Simulation summary

crystal & space group & system & measured & method & remark & net magnetization [μB per atom] \\
\hline
NaCrOF3 & P21 & - & - & r²SCAN & - & 0.33 \\
monoclinic CuMgO2 & Cm & - & - & vdW-DF-cx & - & 0.24 \\
orthorhombic FeO6RuSb2 & Pmm2 & - & - & GGA-PBE & doubtful & 0.30 \\
orthorhombic Co3Fe & Pmm2 & - & - & GGA-PBEsol & - & 1.75 \\
corundum divanadium trioxide & R-3c & +1.5% biaxial strain in the (0001) plane & - & LDA & - & 0.40 \\
NiAs-type chromium(II) telluride & - & +2.4% biaxial strain in the (11-20) plane & unstrained CrTe (P63/mmc): saturation moment per atom = 1.25 μB (0 K) & r²SCAN & - & 2.00 \\
LiInCo2O4 & C2/m & - & - & RPBE & - & 0.75 \\
orthorhombic MnW & Cmmm & - & - & GGA-PBE & - & 0.62 \\
tetragonal Ba4MnO12Zr3 & P4/mmm & - & - & PBE+U & - & 0.15 \\
VPtS2Se2 & - & sheet & - & LDA & - & 0.17 \\
tetragonal FeO6Sr2V & P4/mmm & at 4 GPa & - & GGA-PBE & - & 0.30 \\
BaEuNi4P4 & C2/m & +1.2% biaxial strain in the (100) plane & - & GGA-PBEsol & - & 0.70 \\
orthorhombic CoFe2 & Fmmm & - & - & GGA-PBEsol & - & 2.28 \\
TaVS8 & P422 & on the lattice of TaNbS8 & - & GGA-PBE & doubtful & 0.02 \\
monoclinic Cl2CuFV & C2/m & at 1.5 GPa & - & revTPSS & - & 0.00 \\
monoclinic AlAs2I2V & Cm & -3% uniaxial strain along [010] & - & LDA & - & 0.00 \\
hexagonal AgEu6In & P-6m2 & - & - & GGA-PBEsol & - & 5.63 \\
monoclinic CoNiPt2 & Cm & -1% uniaxial strain along [100] & - & GGA-PBE & - & 0.80 \\
Fe3Ni4Hg & Pmmm & +0.8% biaxial strain in the (001) plane & - & GGA-PBE & - & 1.29 \\
Cr2GaAs & P21 & +6.75% shear strain between [100] and [010] & - & GGA-PBEsol & - & 0.28 \\
CoPt2Ni2 & Imm2 & - & - & GGA-PBE & - & 0.79 \\
orthorhombic SrRuO3 (monostrontium ruthenate) & Imma & - & SrRuO3 (orthorhombic perovskite, Pnma): saturation moment per atom = 0.28 μB & PBE+rVV10L & - & 0.38 \\
triclinic CrMo2O12Sr4 & P1 & - & - & PBE+U & - & 0.10 \\
SrNiO2 & Pnma & on the lattice of SrZnO2 & - & GGA-PBEsol & - & 0.47 \\